Q: What does isotropic Eliashberg theory in PBEsol give for BaRaSb (space group I4/mmm, #139)?
A: The Tc (isotropic Migdal–Eliashberg) is 1.0 K.